Crystal	Space group	System	Theory	Remark	Calculated band gap [eV]	experiment
LiY2AuO2Te2	P-4m2	+0.8% uniaxial strain along [100]	SCAN	-	0.70	-
Cd5Zn	P-6m2	-	HSE06 hybrid DFT	-	0.00	-
ZrPtS3Te	#156	under biaxial strain of +1% in the (0001) plane	HSEsol+SOC	-	0.51	-
Ga2Al2PSb3	Cm	-	HSE06 hybrid DFT	-	1.07	-
Zr2P2O	C2/m	-3% biaxial strain in the (100) plane, other dimensions held	vdW-DF-cx	-	0.00	-
Ba2IrCu	#160	+1.5% equibiaxial strain in (0001), other strain components zero	HSE06 hybrid DFT	-	0.00	-
Co2PtNi	#139	under biaxial strain of -1% in the (100) plane	PBEsol+DMFT	-	0.00	-
LiMg3Ge8	R-3m	-	HSE06 hybrid DFT	-	0.00	-
AgBS2	#15	-3% equibiaxial strain in (001), other strain components zero	ωB97X	-	7.23	-
Rb2PdS2	Immm	-	HSE06 hybrid DFT	-	2.27	-
Mg4IrCuSn2	#187	-	HSE06 hybrid DFT	-	0.00	-
Al2CTe	#122	-	DFT-LDA	-	0.70	-
Ga2O3	#194	-	HSE06 hybrid DFT	-	3.97	Ga2O3 (C2/m): band gap = 4.9 eV (bulk)
Ta3Nb2N5	#187	-	PBEsol+DMFT	-	0.00	-
GaAlBAs3	#156	-	r²SCAN0	-	1.88	-
Pd2HgCu3	P4/mmm	-	WC	-	0.00	-
GaAlB2N4	Amm2	-	DD-r²SCANH	-	5.11	-
Pb5SSe3Te	I4mm	-0.75% uniaxial strain along [001]	MN15-L	-	0.56	-
Cd2Hg2ZnS5	#119	-1.5% equibiaxial strain in (001), other strain components zero	rVV10	-	0.35	-
CsBi2F7	#65	-	DFT (PBEsol)	-	3.63	-
Pt3B	#182	-	SCAN	-	0.00	-
Ga3AlBP5	#160	-	HSE06 hybrid DFT	-	1.55	-
Ta2O5	#65	under biaxial strain of +1.2% in the (100) plane	HSE06 hybrid DFT	-	3.66	unstrained Ta2O5 (phase not stated): band gap = 3.9 eV
VHg2	#139	-	HSE06 hybrid DFT	doubtful: the cell isn't fully relaxed	0.00	-